First-principles data

Within r²SCAN, B2 HfPt (space group Pm-3m) is found to have an ε″ (interband, 0.5 eV) of 51, an ε″ (interband, 0.75 eV) of 39, an ε″ (interband, 1 eV) of 30, an ε″ (interband, 1.25 eV) of 14, an ε″ (interband, 1.5 eV) of 14 and an ε″ (interband, 2 eV) of 8.1. Within r²SCAN, Mg5Au (space group Cmmm, No. 65) is found to have an ε″ (interband, 3 eV) of 3.9 and an ε″ (interband, 5 eV) of 1.3. Ti4Sn2BN (space group P-3m1, No. 164) was studied in r²SCAN, where its ε″ (interband, 0.5 eV) equals 53, its ε″ (interband, 0.75 eV) equals 30, its ε″ (interband, 1 eV) equals 23, its ε″ (interband, 1.25 eV) equals 24, its ε″ (interband, 1.5 eV) equals 19 and its ε″ (interband, 2 eV) equals 23. Ca2YIn9 (space group P4/mmm, No. 123) was studied in r²SCAN, where its ε″ (interband, 3 eV) equals 6.4 and its ε″ (interband, 5 eV) equals 5.6. Within r²SCAN, Y4Ni3Cu (space group Pmm2) is found to have an ε″ (interband, 3 eV) of 11 and an ε″ (interband, 5 eV) of 5.0. Within r²SCAN, YPtAgAu (space group F-43m, No. 216) is found to have an ε″ (interband, 0.5 eV) of 25, an ε″ (interband, 0.75 eV) of 101, an ε″ (interband, 1 eV) of 62, an ε″ (interband, 1.25 eV) of 26, an ε″ (interband, 1.5 eV) of 13 and an ε″ (interband, 2 eV) of 5.4. Within r²SCAN, Fe2TiGe (space group P4/mmm, No. 123) is found to have an ε″ (interband, 0.5 eV) of 34, an ε″ (interband, 0.75 eV) of 49, an ε″ (interband, 1 eV) of 42, an ε″ (interband, 1.25 eV) of 32, an ε″ (interband, 1.5 eV) of 27 and an ε″ (interband, 2 eV) of 21. Within r²SCAN, Zr3Pd3ZnIn2 (space group Amm2, No. 38) is found to have an ε″ (interband, 3 eV) of 14 and an ε″ (interband, 5 eV) of 11. Sr5YIn6 (space group Immm, No. 71) was studied in r²SCAN, where its ε″ (interband, 3 eV) equals 7.2 and its ε″ (interband, 5 eV) equals 4.7. Within r²SCAN, Rh2TaIn (space group P4/mmm, No. 123) is found to have an ε″ (interband, 3 eV) of 16 and an ε″ (interband, 5 eV) of 13. Ba2Sr6PdAu (space group Fm-3m, No. 225) was studied in r²SCAN, where its ε″ (interband, 3 eV) equals 4.7 and its ε″ (interband, 5 eV) equals 1.8. Zr2PtN (space group Cmcm) was studied in r²SCAN, where its ε″ (interband, 3 eV) equals 11 and its ε″ (interband, 5 eV) equals 9.3.